| Formula | Space group | System | Functional | Remark | Surface formation energy [J m-2] |
|---|---|---|---|---|---|
| orthorhombic ScAlN2(010) surface | #59 | 8.7 Å film | DFT-LDA | doubtful: it includes the strain energy of another functional's geometry | 1.3 |